Relaxed structures from a DFT study of interstitial O at the threading screw (c-type) dislocation in AlN (P63mc)

They can include metastable forms and reference structures, such as a clean host or a free molecule. Learned potentials proposed many of the starting structures, and made any amorphous part.

The defect in the dipole's cell (Al336N336O, charge +2), relaxed in r2SCAN:
673
Lattice="17.0646 -18.8737 2.4891 20.2065 18.8737 -2.4891 0 0 9.9566" pbc="T T T"
N 26.654 11.677 -1.421
N 17.376 11.689 -1.292
N 20.468 11.693 -1.186
N 23.562 11.694 -1.231
N 15.829 14.367 -1.236
N 18.921 14.405 -1.059
Al 14.23 9.902 -0.994
N 22.022 14.402 -1.031
Al 26.675 9.882 -0.882
Al 15.796 7.23 -0.811
Al 25.097 7.214 -0.761
Al 15.797 12.554 -0.773
N 20.468 17.102 -0.767
Al 17.352 9.889 -0.742
Al 23.562 9.894 -0.69
Al 25.131 12.579 -0.672
Al 17.333 4.508 -0.555
Al 18.893 7.193 -0.641
Al 21.997 7.195 -0.624
Al 20.456 9.888 -0.641
Al 18.912 12.58 -0.59
Al 22.021 12.583 -0.559
Al 20.433 4.5 -0.472
Al 23.534 4.506 -0.535
Al 17.36 15.256 -0.441
Al 20.475 15.271 -0.358
Al 18.874 1.809 -0.237
Al 21.959 1.808 -0.233
N 4.922 4.517 -0.104
Al 1.822 0.885 0.102
Al 4.915 0.888 0.096
N 31.093 1.734 0.117
N 7.986 4.635 0.101
Al 14.103 -0.926 0.193
Al 35.983 0.874 0.156
N 9.34 2.093 0.18
N 32.821 4.471 0.188
N 27.983 -1.986 0.334
Al 26.485 -0.932 0.305
Al 32.846 0.821 0.305
Al 7.953 0.936 0.253
N 9.603 7.237 0.412
Al 15.759 -3.589 0.486
Al 25.055 -3.6 0.534
Al 6.465 3.607 0.485
N 11.161 4.528 0.593
N 29.702 4.496 0.641
N 11.161 9.937 0.567
Al 11.065 1.509 0.677
N 29.765 -4.486 0.754
Al 12.664 -3.537 0.818
Al 29.672 -1.296 0.75
Al 7.986 6.368 0.814
N 12.71 7.231 0.774
Al 26.608 -6.311 0.912
Al 31.323 3.589 0.897
Al 9.454 3.789 0.888
N 28.186 7.187 0.86
N 14.258 9.931 0.909
Al 28.086 -3.722 0.993
N 12.871 1.975 1.035
N 26.638 9.873 1.019
N 7.99 -4.491 1.054
N 14.277 4.568 1.102
N 26.58 4.552 1.101
N 15.813 7.226 1.09
N 25.067 7.206 1.137
N 15.816 12.616 1.119
Al 11.136 -6.296 1.172
N 31.366 -1.866 1.233
N 9.579 -1.735 1.224
N 28.02 1.972 1.189
Al 11.119 6.324 1.177
N 17.364 9.907 1.156
N 23.541 9.9 1.211
N 25.102 12.594 1.23
Al 9.579 -8.999 1.308
Al 29.737 -6.281 1.326
Al 29.679 1.271 1.311
N 17.336 4.48 1.345
Al 29.784 6.299 1.252
N 18.896 7.186 1.259
N 21.986 7.188 1.276
Al 12.673 9.02 1.339
N 20.452 9.896 1.259
N 18.917 12.608 1.309
N 22.008 12.603 1.341
N 4.917 -4.478 1.352
N 20.429 4.476 1.429
N 23.519 4.486 1.363
Al 8.027 -6.303 1.547
Al 9.576 -3.617 1.507
N 6.445 -1.774 1.532
N 25.029 1.794 1.546
Al 28.227 8.985 1.455
Al 14.226 11.713 1.517
N 17.374 15.314 1.451
N 20.469 15.303 1.539
N 15.757 1.751 1.578
Al 12.699 3.693 1.562
Al 28.171 3.776 1.588
Al 14.232 6.356 1.586
Al 26.64 6.35 1.631
Al 15.785 9.018 1.643
Al 31.308 -3.632 1.71
N 3.368 -1.77 1.681
N 34.4 -1.766 1.704
N 18.862 1.77 1.664
N 21.961 1.773 1.667
Al 25.102 8.999 1.715
Al 26.663 11.652 1.663
Al 17.326 6.301 1.82
Al 18.895 8.989 1.813
Al 22.001 8.992 1.838
Al 17.353 11.688 1.782
Al 23.565 11.687 1.85
Al 15.795 14.383 1.811
Al 6.485 -3.608 1.919
Al 15.76 3.61 1.916
Al 25.072 3.632 1.939
Al 20.435 6.295 1.912
Al 23.539 6.305 1.851
Al 20.46 11.684 1.891
N 17.287 -0.932 1.984
N 20.399 -0.925 1.971
N 23.48 -0.926 1.997
N 1.81 0.924 2.002
N 4.914 0.934 2.002
N 35.963 0.919 2.048
Al 18.916 14.376 2.023
Al 22.025 14.377 2.048
Al 3.378 -3.601 2.088
N 14.082 -0.979 2.113
N 26.447 -0.887 2.136
N 7.957 0.947 2.118
Al 18.866 3.602 2.072
Al 21.972 3.604 2.08
Al 7.897 -0.881 2.225
Al 10.678 -0.706 2.208
Al 14.123 0.946 2.186
Al 26.527 0.936 2.211
N 32.809 0.902 2.184
N 18.872 -14.379 2.336
N 18.861 -3.617 2.253
N 21.975 -3.613 2.275
Al 4.914 -0.908 2.344
N 29.253 -0.286 2.298
Al 17.296 0.908 2.332
Al 23.493 0.912 2.343
Al 20.478 17.067 2.304
N 15.742 -14.393 2.429
N 20.425 -6.298 2.437
N 15.745 -3.626 2.382
N 25.085 -3.601 2.435
Al 32.78 -0.995 2.362
Al 1.823 -0.91 2.393
Al 35.979 -0.919 2.41
Al 20.402 0.908 2.36
N 10.983 1.011 2.442
N 6.481 3.631 2.391
N 17.312 -11.701 2.513
N 20.428 -11.677 2.486
N 18.87 -8.997 2.517
N 17.311 -6.311 2.486
N 23.545 -6.291 2.542
N 23.529 -11.626 2.61
N 15.759 -9.022 2.625
N 21.982 -8.971 2.556
N 14.191 -11.708 2.684
N 25.11 -8.959 2.747
N 14.206 -6.353 2.682
N 12.636 -3.69 2.724
Al 15.727 -1.774 2.72
Al 18.844 -1.788 2.657
Al 21.936 -1.785 2.672
Al 3.369 1.785 2.683
N 9.558 3.713 2.746
N 8.031 6.346 2.713
N 26.665 -6.253 2.815
N 28.192 -3.527 2.844
Al 24.985 -1.775 2.795
Al 34.428 1.743 2.808
Al 6.448 1.794 2.779
N 31.275 3.564 2.785
Al 17.33 -15.299 2.884
Al 20.434 -15.291 2.86
N 12.644 -9.011 2.876
Al 20.413 -4.484 2.909
Al 28.049 -1.639 2.93
Al 14.221 -15.314 3.044
Al 18.882 -12.599 3.034
N 11.084 -11.699 2.984
Al 17.316 -4.49 2.96
Al 23.516 -4.48 3.002
Al 9.499 1.865 3.047
Al 4.917 4.494 2.971
Al 15.777 -12.609 3.132
Al 21.979 -12.577 3.083
Al 17.332 -9.909 3.141
Al 20.429 -9.886 3.108
Al 18.875 -7.192 3.067
Al 21.973 -7.174 3.1
N 11.088 -6.316 3.073
N 11.161 6.3 3.077
Al 23.522 -9.851 3.229
N 9.54 -9.004 3.207
Al 15.785 -7.221 3.186
N 29.783 -6.205 3.23
Al 14.238 -4.55 3.168
N 29.691 0.926 3.186
Al 31.441 1.766 3.237
Al 7.983 4.539 3.232
N 29.745 6.265 3.153
N 12.71 9 3.239
Al 14.229 -9.912 3.317
Al 25.081 -7.162 3.289
Al 26.62 -4.444 3.298
Al 12.723 -1.968 3.314
Al 32.885 4.465 3.26
Al 12.675 -12.607 3.373
N 7.966 -6.336 3.448
N 9.433 -3.728 3.377
N 28.199 8.968 3.355
N 14.267 11.706 3.415
Al 26.639 -9.85 3.488
Al 12.682 -7.216 3.469
N 12.667 3.534 3.459
N 28.148 3.668 3.453
N 14.247 6.287 3.48
N 26.625 6.302 3.528
Al 9.569 7.215 3.481
N 15.807 8.992 3.542
Al 11.129 -9.904 3.611
Al 28.192 -7.145 3.617
N 31.339 -3.457 3.63
N 25.091 8.983 3.614
Al 11.128 9.917 3.644
N 26.646 11.66 3.564
Al 11.105 -4.525 3.66
Al 11.076 4.514 3.691
Al 29.8 4.5 3.749
N 17.345 6.275 3.719
N 18.914 8.973 3.712
N 22.005 8.98 3.739
N 17.391 11.669 3.678
N 23.563 11.693 3.749
N 15.895 14.341 3.699
Al 9.574 -7.216 3.83
Al 29.724 -4.415 3.828
N 6.442 -3.576 3.829
N 10.97 -1.367 3.8
N 15.78 3.567 3.807
N 25.079 3.581 3.839
N 20.446 6.271 3.812
N 23.538 6.274 3.752
N 20.473 11.687 3.792
Al 12.663 7.208 3.862
Al 28.228 7.19 3.938
N 18.947 14.39 3.923
N 22.035 14.399 3.948
N 3.355 -3.572 3.988
N 18.881 3.574 3.97
N 21.983 3.572 3.979
Al 14.226 9.899 3.986
N 7.918 -0.863 4.072
N 14.116 0.865 4.1
N 26.582 0.901 4.067
Al 28.068 1.942 4.111
Al 26.67 9.87 4.103
Al 7.98 -4.597 4.171
Al 9.297 -2.057 4.202
N 4.898 -0.873 4.242
N 17.3 0.875 4.224
N 23.528 0.881 4.243
Al 14.193 4.495 4.155
Al 26.63 4.556 4.214
Al 15.773 7.198 4.167
Al 25.095 7.207 4.223
Al 17.351 9.872 4.234
Al 15.825 12.539 4.188
N 20.521 17.101 4.204
N 1.814 -0.876 4.29
N 32.811 -0.862 4.276
N 35.981 -0.872 4.298
N 20.421 0.879 4.258
Al 12.444 1.768 4.256
Al 18.885 7.184 4.336
Al 20.455 9.882 4.337
Al 23.56 9.892 4.29
Al 25.132 12.579 4.307
Al 4.919 -4.502 4.431
Al 17.306 4.496 4.421
Al 23.536 4.504 4.444
Al 21.993 7.192 4.356
Al 18.92 12.569 4.389
Al 22.024 12.581 4.42
Al 20.425 4.496 4.507
Al 17.4 15.258 4.523
N 15.8 -1.831 4.616
N 18.886 -1.815 4.556
N 22.001 -1.807 4.574
N 3.389 1.813 4.583
Al 15.696 1.804 4.597
Al 25.078 1.825 4.649
Al 20.495 15.27 4.615
Al 6.45 -1.805 4.67
N 25.142 -1.796 4.696
Al 31.298 -1.841 4.738
Al 34.423 -1.805 4.739
N 6.53 1.817 4.68
Al 18.849 1.807 4.733
Al 21.968 1.809 4.744
N 34.419 1.796 4.708
N 17.315 -15.27 4.783
N 20.434 -15.259 4.761
N 20.44 -4.499 4.81
Al 3.371 -1.806 4.765
N 28.323 -1.713 4.842
N 14.189 -15.29 4.939
N 18.879 -12.582 4.935
N 17.327 -4.518 4.859
N 23.571 -4.487 4.905
N 9.713 1.869 4.905
N 4.944 4.506 4.874
N 15.757 -12.597 5.032
N 21.994 -12.56 4.984
N 17.327 -9.911 5.041
N 20.439 -9.881 5.01
N 18.883 -7.201 4.968
N 22 -7.178 5.001
N 23.554 -9.853 5.128
N 15.784 -7.249 5.086
N 14.265 -4.631 5.064
N 12.914 -2.088 5.147
Al 17.337 -0.886 5.056
Al 20.428 -0.885 5.05
Al 23.536 -0.876 5.09
Al 1.837 0.885 5.08
Al 4.951 0.885 5.085
Al 36.005 0.876 5.133
N 31.36 1.858 5.071
N 8.063 4.53 5.122
Al 17.331 -17.098 5.194
N 14.204 -9.916 5.218
N 25.128 -7.163 5.188
N 26.722 -4.447 5.196
Al 14.301 -0.93 5.22
Al 26.675 -0.854 5.179
Al 8.143 0.931 5.183
N 32.841 4.49 5.162
N 12.641 -12.607 5.27
Al 18.879 -3.585 5.332
Al 32.926 0.876 5.311
Al 18.883 -14.397 5.414
N 26.677 -9.858 5.387
N 12.651 -7.229 5.371
Al 15.785 -3.604 5.447
Al 21.983 -3.581 5.351
N 29.589 -1.02 5.354
N 9.614 7.217 5.379
Al 15.775 -14.411 5.504
N 11.094 -9.916 5.511
N 28.247 -7.156 5.514
Al 20.429 -6.28 5.516
Al 25.092 -3.572 5.525
Al 6.487 3.589 5.479
N 11.159 9.91 5.543
Al 17.332 -11.709 5.59
Al 20.43 -11.686 5.564
Al 18.881 -8.993 5.594
Al 21.978 -8.97 5.636
Al 17.334 -6.299 5.56
Al 23.536 -6.271 5.624
N 11.093 -4.522 5.559
Al 29.826 0.924 5.568
N 11.182 4.519 5.584
N 29.75 4.483 5.64
Al 23.52 -11.654 5.697
Al 15.791 -9.024 5.706
N 9.544 -7.219 5.731
N 29.836 -4.416 5.738
Al 11.19 -1.499 5.65
Al 14.229 -11.711 5.762
Al 25.088 -8.963 5.823
Al 14.267 -6.363 5.776
Al 9.586 3.541 5.808
Al 8.024 6.308 5.784
N 12.707 7.211 5.759
N 28.198 7.183 5.837
Al 26.649 -6.257 5.884
Al 12.8 -3.784 5.852
Al 28.208 -3.493 5.922
Al 31.365 3.581 5.904
N 14.262 9.901 5.885
Al 12.681 -9.014 5.955
N 9.385 -1.968 6.014
N 28.221 1.803 5.972
N 14.266 4.496 6.038
N 26.652 9.887 6.001
Al 11.132 -11.7 6.067
Al 11.135 -6.316 6.138
N 7.978 -4.56 6.075
N 26.645 4.488 6.105
N 15.809 7.198 6.063
N 25.091 7.187 6.12
N 17.375 9.875 6.133
N 15.856 12.541 6.088
N 12.68 1.742 6.201
Al 11.116 6.299 6.166
Al 29.787 6.281 6.235
N 18.904 7.176 6.237
N 20.461 9.888 6.238
N 23.553 9.895 6.189
N 25.116 12.602 6.206
Al 9.581 -9.006 6.286
Al 29.745 -6.248 6.298
N 4.92 -4.474 6.331
N 17.341 4.48 6.324
N 23.553 4.461 6.346
N 22 7.178 6.257
Al 12.674 9.001 6.318
N 18.928 12.592 6.29
N 22.019 12.6 6.32
N 20.445 4.469 6.408
Al 28.234 8.985 6.432
N 17.389 15.292 6.432
Al 9.555 -3.686 6.535
N 15.809 1.778 6.501
Al 12.678 3.624 6.491
Al 28.241 3.583 6.479
Al 14.227 6.307 6.539
Al 14.239 11.679 6.486
N 20.485 15.3 6.515
Al 8.022 -6.347 6.551
N 31.711 -1.882 6.6
N 34.565 -1.774 6.634
N 6.498 -1.746 6.566
N 25.144 1.734 6.554
N 18.889 1.77 6.634
N 22.001 1.764 6.644
Al 26.671 6.309 6.599
Al 15.787 8.994 6.616
Al 26.688 11.681 6.64
Al 31.423 -3.711 6.749
N 3.397 -1.767 6.666
Al 25.118 8.993 6.69
Al 17.331 6.297 6.798
Al 23.557 6.29 6.826
Al 18.906 8.976 6.792
Al 22.012 8.986 6.815
Al 17.375 11.648 6.764
Al 23.58 11.687 6.825
Al 15.866 14.268 6.823
Al 6.494 -3.604 6.898
N 20.444 -0.927 6.95
Al 15.769 3.612 6.893
Al 25.119 3.594 6.911
Al 20.445 6.289 6.889
Al 20.473 11.677 6.87
N 17.34 -0.932 6.961
N 23.574 -0.935 6.982
N 1.839 0.926 6.981
N 4.96 0.936 6.98
N 36.008 0.927 7.037
Al 18.878 3.601 7.045
Al 18.937 14.364 6.996
Al 22.042 14.375 7.025
N 17.33 -17.067 7.094
Al 3.389 -3.599 7.07
N 26.803 -0.999 7.107
Al 30.266 -0.965 7.144
N 14.299 -0.942 7.084
N 8.166 0.984 7.103
Al 21.991 3.596 7.056
N 18.88 -3.618 7.232
N 21.996 -3.615 7.249
Al 8.132 -0.942 7.171
Al 11.567 0.722 7.179
Al 14.352 0.887 7.194
Al 26.724 0.892 7.164
N 32.952 0.938 7.19
N 18.882 -14.38 7.314
Al 4.959 -0.905 7.326
O 30.22 0.774 7.302
Al 17.339 0.909 7.304
Al 20.43 0.907 7.335
Al 23.544 0.903 7.313
Al 20.511 17.06 7.293
N 15.755 -14.389 7.404
N 20.433 -6.301 7.416
N 15.77 -3.629 7.353
N 25.118 -3.617 7.414
N 11.275 -0.997 7.412
Al 1.861 -0.907 7.373
Al 33.122 -0.909 7.381
Al 36.07 -0.914 7.394
N 6.503 3.628 7.375
N 17.317 -11.7 7.491
N 20.437 -11.683 7.465
N 18.875 -9 7.496
N 21.99 -8.982 7.535
N 17.32 -6.316 7.461
N 23.552 -6.293 7.522
N 23.551 -11.661 7.593
N 15.763 -9.02 7.606
Al 18.88 -1.788 7.638
Al 21.983 -1.788 7.647
N 14.196 -11.7 7.662
N 25.11 -8.977 7.721
N 14.221 -6.342 7.676
N 12.695 -3.706 7.71
Al 15.804 -1.792 7.742
Al 25.119 -1.778 7.732
Al 3.398 1.787 7.657
Al 6.521 1.776 7.713
N 9.614 3.695 7.713
N 8.043 6.354 7.676
Al 20.447 -15.292 7.838
N 26.668 -6.298 7.775
N 28.238 -3.612 7.832
Al 34.486 1.783 7.813
N 31.301 3.555 7.807
Al 17.339 -15.299 7.86
N 12.645 -9.007 7.855
Al 17.331 -4.496 7.934
Al 20.427 -4.485 7.887
Al 14.236 -15.307 8.013
Al 18.887 -12.6 8.013
N 11.086 -11.696 7.966
Al 18.881 -7.194 8.045
N 11.093 -6.293 8.039
Al 23.53 -4.479 7.983
Al 12.756 -1.859 8.012
Al 4.929 4.487 7.953
Al 15.782 -12.606 8.109
Al 21.988 -12.588 8.064
Al 17.336 -9.908 8.121
Al 20.433 -9.891 8.087
Al 21.978 -7.18 8.078
Al 31.406 1.741 8.121
N 29.737 6.248 8.136
N 11.164 6.32 8.068
Al 23.53 -9.875 8.205
N 9.544 -8.99 8.186
Al 15.794 -7.219 8.173
N 29.782 -6.276 8.198
Al 14.268 -4.535 8.196
Al 26.625 -4.506 8.248
Al 32.897 4.466 8.245
Al 8.011 4.552 8.161
N 12.712 9.008 8.218
Al 14.231 -9.908 8.297
Al 25.081 -7.183 8.261
Al 9.526 1.973 8.302
N 28.201 8.97 8.332
Al 12.682 -12.602 8.351
Al 12.684 -7.208 8.442
N 8.007 -6.28 8.445
N 9.588 -3.527 8.432
Al 28.166 -1.9 8.428
N 28.144 3.554 8.399
N 12.818 3.733 8.361
N 14.286 6.342 8.441
N 14.263 11.7 8.389
Al 26.637 -9.873 8.464
N 26.633 6.301 8.496
Al 9.569 7.216 8.465
N 15.817 9.01 8.517
Al 11.129 -9.902 8.592
Al 28.187 -7.181 8.595
N 31.435 -3.758 8.604
Al 11.146 4.529 8.65
N 25.096 8.988 8.587
Al 11.123 9.906 8.623
Al 11.178 -4.507 8.658
Al 29.782 4.468 8.698
N 17.356 6.285 8.701
N 23.545 6.272 8.727
N 18.914 8.982 8.693
N 22.007 8.982 8.716
Al 9.592 -7.2 8.821
Al 29.761 -4.521 8.822
N 6.474 -3.562 8.789
N 11.279 1.373 8.78
N 15.809 3.58 8.804
N 25.084 3.559 8.816
N 20.451 6.274 8.789
Al 12.679 7.222 8.829
N 29.913 -1.278 8.857
N 18.895 3.574 8.945
Al 28.23 7.192 8.916
N 3.376 -3.572 8.968
N 14.331 0.866 9.043
N 21.987 3.57 8.955
Al 8.063 -4.489 9.128
N 8.142 -0.862 9.085
N 26.58 0.821 9.08
Al 9.818 -1.76 9.236
N 4.957 -0.872 9.219
N 32.993 -0.874 9.234
N 17.349 0.875 9.204
N 20.424 0.875 9.233
N 23.5 0.862 9.207
Al 12.954 2.061 9.179
Al 14.273 4.602 9.154
Al 26.614 4.573 9.165
Al 31.571 -2.038 9.321
N 1.841 -0.878 9.272
N 36.021 -0.883 9.296
Al 4.951 -4.493 9.406
Al 27.841 2.052 9.368
N 18.848 -1.816 9.538
N 21.954 -1.82 9.543
Al 6.562 -1.799 9.584
N 15.716 -1.817 9.644
N 25.042 -1.835 9.622
N 3.364 1.815 9.556
N 6.452 1.834 9.609
Al 15.799 1.809 9.638
Al 25.022 1.809 9.614
N 20.447 -15.257 9.738
Al 3.411 -1.806 9.737
N 34.362 1.794 9.715
N 17.328 -15.263 9.761
N 17.298 -4.511 9.837
N 20.419 -4.503 9.787
Al 34.494 -1.832 9.768
N 14.214 -15.268 9.915
N 18.881 -12.578 9.913
N 18.87 -7.198 9.947
N 23.535 -4.504 9.883
N 12.536 -1.868 9.869
N 15.761 -12.586 10.01
N 21.997 -12.567 9.965
N 17.319 -9.899 10.02
N 20.434 -9.883 9.988
N 21.986 -7.185 9.978
Al 17.292 -0.884 10.045
Al 20.397 -0.889 10.027
N 23.545 -9.863 10.103
N 15.758 -7.219 10.07
N 26.626 -4.563 10.143
N 14.184 -4.531 10.086
Al 23.477 -0.895 10.052
Al 17.361 -17.088 10.174
N 14.199 -9.909 10.197
N 25.099 -7.198 10.162
N 12.643 -12.607 10.252
N 12.635 -7.219 10.34
Al 18.858 -3.586 10.309
Al 21.959 -3.586 10.33
Al 18.893 -14.393 10.392
N 26.67 -9.864 10.366
Al 15.789 -14.397 10.483
Al 20.432 -11.687 10.542
N 11.09 -9.917 10.491
N 28.225 -7.178 10.499
Al 17.32 -6.291 10.542
Al 20.418 -6.282 10.494
Al 17.333 -11.7 10.569
Al 18.876 -8.99 10.573
Al 21.973 -8.974 10.612
Al 23.52 -6.284 10.598
N 11.07 -4.516 10.551
Al 14.229 -11.706 10.739
Al 23.524 -11.66 10.666
Al 15.779 -9.007 10.684
N 9.547 -7.209 10.717
Al 14.225 -6.309 10.748
Al 25.076 -8.979 10.801
Al 12.677 -9.005 10.932
Al 11.127 -11.706 11.041
N 17.311 -17.067 12.074
